Simulation summary

| crystal | symmetry | system | method | theoretical largest energy gap near the Fermi level [eV] | theoretical HOMO-LUMO gap [eV] |
|---|---|---|---|---|---|
| ordered CdS0.375Se0.375Te0.25 | Pm | neutral antisite Se on the S sublattice (site 1 of 2), supercell of 32 atoms | DFT-PBEsol | 0.382 | 0.382 |
| BaMg2Sb2 | I4/mmm | - | TASK | 1.309 | 1.309 |